Simulation summary

detailed balance with unit sticking on RPBE//rev-vdW-DF2 predicts that HN(CH3)2/Mo(111) (remark: the same calculation in rev-vdW-DF2 missed its lab check on binding energies) has a base-10 logarithm of the desorption rate constant in s⁻¹ at 200 °C of 10.6, a base-10 logarithm of the desorption rate constant in s⁻¹ at 300 °C of 11.5 and a base-10 logarithm of the desorption rate constant in s⁻¹ at 400 °C of 12.1.